At the DFT-PBE level, AgLiClBr [No. 123] shows an atomic volume of 21.9 Å3/atom.

According to DFT (LDA), Fe [Fm-3m] (remark: doubtful) has a D(E) averaged from about 0.2 eV below to about 0.2 eV above E_F of 1.578 states/eV per atom and a mean Fermi velocity ⟨v_F⟩ of 4.027 10⁵ m/s.